{"formula": "a-InGaO (In:Ga = 3:1)", "case": "O atom (bonded to 2 In and 1 Ga; to 3 In and 1 Ga without the defect; 2.48 Å from the defect) at an O vacancy (charge +2; the missing O was bonded to 3 In and 1 Ga; nearest metals In at 2.4 Å, In at 2.4 Å, In at 2.7 Å, Ga at 3.0 Å and Ga at 3.5 Å)", "xc": "HSE06 on r²SCAN geometries", "remark": "such values missed their lab check; a learned potential made the glass; includes a lasting rearrangement of the glass; the sign means little, as η is near 1", "quadrupole coupling C_Q of ¹⁷O [MHz]": 4.85}
{"formula": "gas-phase dissociative ionization e⁻ + Cl2 → Cl⁺ + Cl + 2 e⁻", "case": "parent molecule: chlorine", "xc": "B2GP-PLYP-D3(BJ)//ωB97X-D3(BJ)", "remark": "this method's mean absolute error is over its lab check's limit", "thermochemical threshold energy at 0 K [eV]": 15.16}
{"formula": "the reaction SiF2* → SiF* + F* on Si-terminated NiSi2(111)", "xc": "r²SCAN+rVV10//rev-vdW-DF2", "remark": "not checked against measurements", "reaction energy (each species adsorbed separately) [eV]": -0.04}
{"formula": "gas-phase reaction Hf(CH3O)3Cp + B(OH)(OSiH3)2 → Hf(OB(OSiH3)2)(CH3O)2Cp + CH3OH", "case": "second reactant: a molecular model of boron's hydroxyl; surface modeled: silica", "xc": "PW6B95-D3(BJ)//ωB97X-D3(BJ)", "remark": "not checked against measurements", "reaction enthalpy at 298 K [kJ/mol]": -17.1}
{"formula": "decomposition of surface-bound CH2CCH to CH2C* and CH* on Ru/Si-terminated CsCl-type RuSi (110)", "xc": "RPBE//rev-vdW-DF2", "remark": "not checked against measurements", "reaction energy (each species adsorbed separately) [eV]": 0.13}
{"formula": "monoclinic HfO2", "case": "O_i center, charge -1, spin 1/2, about C1 symmetry, nucleus: O with 3 Hf at 2.05 to 2.10 Å, 4.44 Å from the atom with the most spin", "xc": "HSE06 hybrid DFT", "remark": "this charge is never the stable one", "net p spin on the atom (in its PAW sphere) [electrons]": 0.014}
{"formula": "gaseous RhF3", "case": "name: rhodium trifluoride", "xc": "binary-encounter-Bethe (BEB) theory on Hartree-Fock orbitals with an ωB97M-V threshold", "remark": "not checked against measurements; Hartree-Fock's electronic state may differ from DFT's", "electron-impact ionization rate coefficient (Maxwellian electrons, kT = 2 eV) [m³/s]": 1.8e-17, "electron-impact ionization rate coefficient (Maxwellian electrons, kT = 3 eV) [m³/s]": 2.8e-16, "electron-impact ionization rate coefficient (Maxwellian electrons, kT = 5 eV) [m³/s]": 3.3e-15, "electron-impact ionization rate coefficient (Maxwellian electrons, kT = 10 eV) [m³/s]": 2.7e-14}
{"formula": "InCl3 adsorbate on a bare α-Al2O3(0001) slab", "case": "coverage 0.73 × 10¹⁴ cm⁻², molecular state", "xc": "r²SCAN+rVV10", "net Bader charge on the adsorbate [e]": -0.27, "vacuum level shift on adsorption [eV]": 0.12}
{"formula": "reaction CH3C(C)CHCCH3* + O* → CH3C(C)CHCCH2* + OH* on the Ru(0001) surface", "xc": "rev-vdW-DF2", "remark": "this method missed its lab check", "activation barrier from the separately adsorbed reactants [eV]": 1.40}
{"formula": "amorphous InGaZnO_x (In/Ga/Zn molar ratio 2/1/1)", "case": "O atom (bonded to 2 In and 2 Zn; 3.78 Å from the defect) at an O vacancy holding two H (charge 0; as two H on metals; the missing O was bonded to 2 In and 2 Zn; nearest metals Zn at 2.0 Å, In at 2.1 Å, In at 2.2 Å, Zn at 2.5 Å and Zn at 3.4 Å)", "xc": "r2SCAN meta-GGA", "remark": "not checked against measurements; a learned potential made the glass; with the core hole its sign may differ", "initial-state O 1s binding-energy shift (relative to its element's mean in the defect-free film) [eV]": 0.27, "initial-state O 1s binding-energy shift (relative to the same atom without the defect) [eV]": 0.08}
{"formula": "Ni4Hf3Ge4", "sg": "Immm, #71", "case": "relaxed using the r2SCAN functional, a the shortest axis and c the longest", "xc": "DFT (PBEsol)", "mean Fermi velocity [×10⁵ m/s]": 3.57}
{"formula": "polar Pca2₁ orthorhombic Hf0.5Zr0.5O2", "case": "+2% biaxially strained (001) film, disorder represented by a single Hf16Zr16O64 SQS, concerted polarization flip, polar and spacer layers exchanging roles", "xc": "DFT (PBEsol)", "remark": "not checked against measurements", "switching barrier [meV per formula unit]": 17.9, "spontaneous polarization (half the charge switched along c) [μC/cm²]": 46.9}
{"formula": "rutile TiO2", "sg": "P4_2/mnm, #136", "case": "Cu_Ti center, charge +2, spin 5/2, about C1 symmetry, nucleus: O with 1 Cu at 1.97 Å and 2 Ti at 2.13 to 2.16 Å, 1.97 Å from the atom with the most spin, mean of 3 alike", "xc": "r²SCAN on HSE06 geometries", "remark": "a lower, rearranged state exists", "quadrupole coupling eQVzz/h of ¹⁷O [MHz]": -11.6, "net spin on the atom (in its Voronoi cell) [electrons]": 0.958}
{"formula": "Al_Hf + V_O complex at the (010)-plane 180° domain wall in Pca2₁ orthorhombic HfO2", "case": "sign change of the tetragonal order parameter at a locally Pbca wall, polar sheets in register, charge +1 defect at (x, y, z) = (0, 0, 0) and (-0.25, -0.25, 0.25) of the nonpolar parent cell, 3-fold O site, one such defect every 53 Å² of wall, O crosses the metal plane during wall migration", "xc": "PBEsol on r²SCAN+rVV10 geometries", "remark": "not checked against measurements; the wall slides freely from some places; a lower path may be missing; uncorrected for its images' field, which can attract the wall", "highest overall climb for the wall to pass the defect (easier direction) [eV]": 0.994, "highest overall climb for the wall to pass the defect (harder direction) [eV]": 0.995}
{"formula": "gaseous CoHCl2⁺", "case": "quartet, rearranged, cation of: dichlorohydridocobalt", "xc": "ωB97X-D3(BJ)", "lowest Hirshfeld spin population on one Cl atom": 0.03, "highest Hirshfeld spin population on one Cl atom": 0.23}
{"formula": "wurtzite AlN containing 27.1 at.% scandium relative to total cations", "case": "single-domain (0001) epitaxial film, +1% biaxial strain, alloy modeled by one Al35Sc13N48 SQS", "xc": "DFT (PBEsol)", "remark": "not checked against measurements", "elastic constant C11 [GPa]": 299, "elastic constant C12 [GPa]": 139, "elastic constant C13 [GPa]": 128, "elastic constant C33 [GPa]": 191, "elastic constant C44 [GPa]": 104}
{"formula": "uncovered (0001) face of cobalt", "case": "surface Co atom (bonded to 9 Co, and to C of the adsorbate; 0.1 Å above the adsorbate-free surface's top heavy atom; one of 6 alike) beside reacted InMe3 (split into CH3In (on Co) and 2 × CH3 (on Co)), surface coverage 1.19 nm⁻²", "xc": "PBEsol ΔSCF on r²SCAN+rVV10 geometries", "remark": "its lab check passed, but had no case like this; its calibration, in a metal, may not carry over; other products may be lower; about the mean of a spin-split line", "core-level Co 2p3/2 binding energy (from the Fermi level, calibrated to one measured line) [eV]": 778.21}
{"formula": "H-saturated Si(100)-(2×1) dimer surface, one H per dimer atom", "case": "reaction Si-H* + Si(nPr)Cl3 → Si-Si(nPr)Cl2* + HCl (ligand exchange on a hydrogen-ended surface), 1.18 nm² slab cell", "xc": "HSE06-D3(BJ)//r²SCAN+rVV10", "remark": "not checked against measurements", "activation barrier (from the adsorbed state) [eV]": 1.82, "transition-state energy (relative to the separated reactants) [eV]": 1.28, "reverse barrier (from the adsorbed products) [eV]": 1.32, "overall barrier (largest rise from any state to a later one, desorption included) [eV]": 1.82}
{"formula": "gas-phase dissociative ionization e⁻ + InH3(NHMe2) → InH2(NHMe2) + H⁺ + 2 e⁻", "xc": "ωB97M-V//ωB97X-D3(BJ)", "remark": "not checked against measurements", "thermochemical threshold energy at 0 K [eV]": 16.66}
{"formula": "wurtzite AlN with 4.17% Li and 8.33% Ti on the cation sublattice", "case": "zero pressure, single Al42Ti4Li2N48 SQS realization, uniform (no nucleation or domain walls) switching through the layered hexagonal structure", "xc": "r²SCAN+rVV10", "volume per cation site (at the transition state) [Å³]": 19.97, "c/a ratio (at the transition state)": 1.312, "calculated band gap (at the transition state) [eV]": 1.73}
{"formula": "Y adatom on suspended graphene with a 5-7 tilt grain boundary (misorientation angle 21.8°)", "xc": "RPBE on r²SCAN+rVV10 geometries", "remark": "the same calculation in r2SCAN+rVV10 missed its lab check", "binding energy (at its deepest site, against the free atom, positive if bound) [eV]": 2.07, "energy relative to the free atom (at the transition state for passing through) [eV]": 4.02, "energy relative to an adatom on the pristine sheet (at its deepest site) [eV]": -1.12, "energy relative to an adatom on the pristine sheet (at the transition state for passing through) [eV]": 4.97}
{"formula": "gaseous SnHEt3", "xc": "PBE0-D3(BJ)", "dipole moment [D]": 0.68, "HOMO energy [eV]": -7.16, "calculated HOMO-LUMO gap [eV]": 6.95, "zero-point energy [kJ/mol]": 528.8, "standard entropy at 298 K [J/(mol K)]": 463, "harmonic wavenumber of the strongest infrared band [cm-1]": 1872}
{"formula": "RhSi", "sg": "P2_13, #198", "case": "free-standing [111] NW (diameter 0.75 nm), 28-atom Rh14Si14 repeat unit", "xc": "PBEsol on rescaled r²SCAN geometries", "remark": "partly reconstructed from the ideal cut", "calculated band gap [eV]": 0.10}
{"formula": "Bi2 cluster on Mo(110)", "case": "most stable configuration found, no reaction with the surface", "xc": "r²SCAN+rVV10", "remark": "this method missed its lab check", "binding energy per atom against isolated adatoms (positive if bound) [eV]": -0.07, "energy to detach one atom as an isolated adatom [eV]": -0.14, "binding energy per atom against free atoms (positive if bound) [eV]": 4.32}
{"formula": "the gas-phase reaction Si(OH)(OMe)3 → Si(OH)(OMe)2 + OMe", "xc": "ωB97M-V//PBE0-D3(BJ)", "remark": "not checked against measurements", "bond dissociation enthalpy at 298 K [kJ/mol]": 518.9, "Gibbs energy of reaction at 298 K and 1 bar [kJ/mol]": 465, "Gibbs energy of reaction at 500 K and 1 bar [kJ/mol]": 426, "Gibbs energy of reaction at 700 K and 1 bar [kJ/mol]": 388}
{"formula": "bilayer of H-WSTe (S-W-Te from the bottom) on WSe2 in AbA AcA stacking", "case": "sites labeled bottom to top, uppercase for anions and lowercase for cations, strained to the same lattice parameter", "xc": "optB86b-vdW", "remark": "not checked against measurements", "electrostatic potential step (vacuum above minus below) [mV]": 1363.8}
{"formula": "the reaction Ir(EtCp)(chd)(g) + 13/2 N2H4(g) → Ir(s) + 13 HCN(g) + 15 H2(g)", "case": "chd: 1,3-cyclohexadiene", "xc": "r²SCAN+rVV10//rev-vdW-DF2", "remark": "this method missed its lab check, putting depositions too far uphill", "electronic reaction energy [eV]": 17.39, "reaction free energy with each gas at 1 bar (200 °C) [eV]": -0.63, "reaction free energy with each gas at 1 bar (300 °C) [eV]": -3.52, "reaction free energy with each gas at 1 bar (400 °C) [eV]": -6.46}
{"formula": "interstitial oxygen in amorphous indium gallium zinc oxide (In:Ga:Zn = 4:2:3)", "case": "site whose q = 0 relaxed structure is a peroxide, In–O distances 2.11 and 2.29 Å to one O and 2.17 and 2.21 Å to its partner, n-type limit with EF at the CBM, ½O2 reservoir", "xc": "HISS", "remark": "a learned potential made the glass; not checked against measurements, and a related check on crystals missed; a single hole may be bound too weakly; one site in one model", "formation energy (charge -1) [eV]": 0.22}
{"formula": "fourth transition state in the aqueous cleavage of the Si-O bond of Si(OSiH3)3-OH (a cluster model of SiO2) by water", "case": "3 further explicit waters, in pure water, associative path; at this point: Si-O breaks", "xc": "ωB97M-V/SMD//B3LYP-D4", "Si-O Wiberg bond order (bond to the leaving group)": 0.23, "intrinsic atomic orbital charge on the central Si [e]": 1.88, "intrinsic atomic orbital charge on the leaving O [e]": -0.75}
{"formula": "reaction InH2(AsH3)(g) + e⁻ → InH2⁻(g) + AsH3⁺(g) + e⁻", "xc": "B2GP-PLYP-D3(BJ)//ωB97X-D3(BJ)", "remark": "not checked against measurements", "thermochemical threshold energy at 0 K [eV]": 8.64}
{"formula": "aqueous conversion of [Ti(H2NSO3)(OH)3(H2O)2] (distorted octahedral, singlet, ligand bound by 1 amide N) to [Ti(H2NSO3)(OH)3(H2O)] (octahedral, singlet, ligand bound by 1 amide N and 1 sulfuryl O)", "case": "balanced by liquid water; ligand, in any protonation state: sulfamate", "xc": "PBE0-D3(BJ)/SMD//B3LYP-D4 with no outer waters", "remark": "not checked against measurements", "standard Gibbs energy change at 25 °C [kJ/mol]": -7.5}
{"formula": "a-InGaO (In:Ga = 1:5)", "case": "O atom (bonded to 1 In and 2 Ga; 3.63 Å from the defect) at interstitial H (charge -1; as a hydroxyl; nearest metals Ga at 2.3 Å, Ga at 2.4 Å, In at 2.6 Å, Ga at 2.8 Å and Ga at 3.0 Å)", "xc": "LAK on r²SCAN geometries", "remark": "such values missed their lab check; a learned potential made the glass; metals trap two of the electrons, and in HSE06 such forms are almost never as stable as charge +1", "quadrupole coupling C_Q of ¹⁷O [MHz]": 5.88}